HgCd4S5 (space group R3m), interstitial Mg; r2SCAN+rVV10; change in total magnetic moment of the cell on adding one Mg atom: 0.00 μB
Y4ZnSi3 (space group Pmm2), interstitial Mg; r2SCAN meta-GGA; change in total magnetic moment of the cell on adding one Mg atom: -0.19 μB